Calculated properties

| formula | space group | system | functional | remark | result |
|---|---|---|---|---|---|
| a-In–Ga–Zn–O with cation ratio In:Ga:Zn = 1:1:4 | - | O atom (bonded to 1 Ga and 2 Zn; 2.82 Å from the defect) at interstitial H (charge +1; as a hydroxyl; nearest metals Zn at 2.4 Å, Zn at 2.4 Å, Zn at 2.4 Å, Zn at 2.6 Å and In at 2.7 Å) | r2SCAN meta-GGA | such values missed their lab check; a learned potential made the glass; includes a lasting rearrangement of the glass | ¹⁷O QCC (C_Q) 4.83 MHz; EFG asymmetry parameter η 0.50 |
| HCOO(ads) on C₂H₅-precovered Ru(101̄5) with a C₂H₅ areal density of 5.9 × 10^14 cm⁻² | - | simulation cell of 1.35 nm² in the surface plane | rev-vdW-DF2 | the layer rearranges into a higher form than its reference, and a lower one may exist; the layer has a lower arrangement that the search missed; the search may have missed a lower arrangement of the layer | shortest O–Ru bond length between adsorbate and surface 2.08 angstrom; maximum O–C bond distance in the adsorbate 1.27 angstrom; carbon–hydrogen bond length in the adsorbate 1.11 angstrom |
| Al | Fm-3m | Pd on Al's site at the 1/2⟨110⟩ 60° dislocation, Burgers vector 1/2⟨110⟩, line along ⟨110⟩, glide plane (111), one defect per 8.5 Å of line | DFT (PBEsol) | - | distance between Pd and its closest neighboring atom in the bulk 2.80 angstrom; q_Löwdin(Pd), bulk 0.50 e |
| α-cristobalite SiO₂(101) surface with 4.9 single silanol groups per nm² | - | band of the Si-O stretch of OH bonded to Si (mixed with the bend of OH bonded to Si; motion of the slab's own bonds; 6 modes per cell) at the reacting site before the step O-H* + HfCp(NMe2)3 → O-Hf(C5H5)(NMe2)2* + HNMe2, lateral cell size 1.6 nm² | rev-vdW-DF2 | not checked against measurements | per-cell infrared absorption intensity for light polarized normal to the surface 410 km/mol |
| Ge dangling bond (backed by two O and one Ge) with added NH2 near the interface of GeO2 on Ge(001) (model 2) | - | in the amorphous GeO₂, 1.2 Å away from interface 1 | HISS | one site in one model; shallow levels aren't counted; a lower structure may be missing; its depth differs with its charge | stable charge state throughout the Ge band gap 0.00 e |
| 4H-SiC | P63mc | Ga on Si's site next to Sc on Si's site, 4H polytype, charge -1, spin 1/2, on the hexagonal site of Si and the quasi-cubic site of Si, about Cs symmetry, nucleus: Sc with 4 C at 2.10 to 2.17 Å, part of the defect, 2.12 Å from the atom with the most spin | HSE06 hybrid DFT | - | Voronoi spin population of the atom 0.103 electrons; s-orbital spin population in the atom's PAW sphere 0.005 electrons; integrated p spin density inside the atomic PAW sphere 0.032 electrons; atomic d spin population ρd (PAW sphere) 0.103 electrons |
| gaseous H3PO3 | - | name: phosphonic acid | binary-encounter-Bethe (BEB) theory on G0W0 levels//ωB97X-D3(BJ) | not checked against measurements | total electron ionization cross section at 100 eV 8.42 Å²; total electron ionization cross section at 200 eV 7.16 Å²; total electron ionization cross section at 500 eV 4.44 Å²; total electron ionization cross section at 1000 eV 2.75 Å² |
| non-crystalline TiO₂ | - | reaction Ti-O + CH3OH → Ti-OCH3 + H-O of one molecule with one Ti-O bond, single typical site: bond length 1.97 Å, Ti under attack with 6 O neighbors, departing O with 3 Ti neighbors and angles to the bond of 102° and 145° | r²SCAN+rVV10 | barely checked against measurements; a learned potential made the glass; other bonds change too; probably about 0.2 eV too low, to judge by coupled cluster on molecules; the search is unsure in glasses with a metal; includes the molecule's move from another atom, where it may react more easily; the attacked bond doesn't fully break | activation energy relative to the molecule's lowest-energy state next to the bond 1.78 eV |
| Mo substituting for Cu at the (112)[11̄0] symmetric tilt grain boundary in θ-CuAl₂ | - | GB solute coverage = 1.21 atoms nm⁻² | r2SCAN meta-GGA | not checked against measurements; may include another fault beside the boundary; a lower structure may exist | lowest segregation energy relative to the same kind of site in bulk CuAl₂ (negative if bound) -1.16 eV |
| diamond cubic Si | Fd3̄m | As–As complex (As_Si–As_Si), N↑ − N↓ equivalent to 0 μB at q = +2 and 1 μB at q = +1 | r2SCAN meta-GGA | the pair isn't bound at some charges; such values missed their lab check | relaxation energy in charge state +2, from the equilibrium geometry of charge state +1 0.18 eV; SHR in charge state +2, from the geometry of charge state +1 7.6; ħω_eff, charge state q = +2, along the +2/+1 configuration coordinate 24 meV; relaxation energy in charge state +1, from the equilibrium geometry of charge state +2 0.14 eV; SHR in charge state +1, from the geometry of charge state +2 7.0; ħω_eff, charge state q = +1, along the +2/+1 configuration coordinate 20 meV |
| a-In–Ga–Zn–O with cation ratio In:Ga:Zn = 2:1:2 | - | O atom (bonded to 1 In, 1 Ga and 2 Zn; 3.41 Å from the defect) at an O vacancy with one H 2.3 Å away (charge -1; as H on metal; the missing O was bonded to 2 In and 1 Zn; the metals nearest to the vacant site are In at 1.6 Å, In at 1.8 Å, Zn at 2.3 Å, Zn at 2.8 Å and Zn at 3.3 Å) | r2SCAN meta-GGA | not checked against measurements; a learned potential made the glass; metals trap two of the electrons, and in HSE06 such forms are almost never as stable as charge +1; without the cell's charged background, about 0.2 eV higher per unit of positive charge; with the core hole its sign may differ | initial-state oxygen 1s core-electron binding energy minus its mean value in the film without defects 0.15 eV; initial-state O 1s core-level shift (CLS) from the same atom's binding energy in the pristine structure -0.26 eV |
| RhSi | Pnma | one Br atom captured by the Rh monovacancy, Br coordinated by 6 Si and 1 Rh, vacancy formation energy included, Br referenced to Br₂ gas and removed Rh to elemental Rh | r2SCAN meta-GGA | not checked against measurements | heat of solution without zero-point correction 5.14 eV; ZPE-corrected solution energy 5.17 eV |
| (100)-oriented Si₀.₅Ge₀.₅ with a 2×1 surface whose dimer atoms each carry one H | - | etch step (*Ge)(*Si)Ge(OH)2 + H2O(g) → (*Si)Ge(OH)3 + *GeH (H2O breaking the Ge-Ge back bond; once the site has reacted with 1 H2O), Ge site (starting bonds O 1.79, O 1.80, Si 2.40, Ge 2.44 Å) whose 2.44 Å bond is broken, cell area 1.22 nm² | r²SCAN+rVV10 | this method missed its lab check on barriers; one random arrangement of the alloy | barrier height ΔE‡ above the adsorbed pre-reaction complex 1.65 eV; relative TS energy (separated reactants = 0) 1.13 eV; activation energy of the reverse reaction 0.90 eV |
| hydroxylated monoclinic HfO₂(1̄11) slab carrying 2.3 bridging and 2.3 terminal OH groups per square nanometer | - | band of the bend of OH bonded to two Hf (the 3rd highest in wavenumber of 4 such; one mode per cell) at the reacting site after the step O-H* + O-Hf(OH)3* → (O)2Hf(OH)2* + H2O (earlier: HfCl4 binds at O-H and loses Cl as HCl, then H2O replaces the grafted group's Cl with OH, releasing HCl (three times)), lateral cell size 1.3 nm² | r²SCAN+rVV10 | not checked against measurements; the product may have lower forms | per-cell infrared absorption intensity for light polarized normal to the surface 0.3 km/mol |
| clean alpha-Al₂O₃ (0001) | - | ordered monolayer of the thiol C7H8S (R-SH → RS* + H*, R = benzyl, H* on a surface anion), Γ = 5.11 molecules nm⁻², 2/cell | r²SCAN+rVV10 on rev-vdW-DF2 geometries | not checked against measurements | reaction energy per molecule relative to the uncoated surface and gas-phase molecules (negative = favorable) -1.90 eV |
| gallium zinc oxide (amorphous, 1 Ga per 1 Zn) | - | O atom (neighbours Ga at 1.87 Å (which has 4 O), Ga at 1.87 Å (4 O), Zn at 2.04 Å (4 O), Zn at 2.41 Å (4 O); 3.22 Å from the defect) at an O vacancy holding one H (charge -1; as H on metal; the missing O was bonded to 1 Ga and 2 Zn; nearest metals Zn at 1.5 Å, Zn at 2.1 Å, Ga at 2.7 Å, Ga at 2.9 Å and Ga at 3.4 Å) | LAK ΔSCF on r²SCAN geometries | not checked against measurements; a learned potential made the glass; metals trap two of the electrons; without the cell's charged background, about 0.2 eV higher per unit of positive charge | oxygen 1s core-level binding energy minus its mean value in the film without defects 0.26 eV |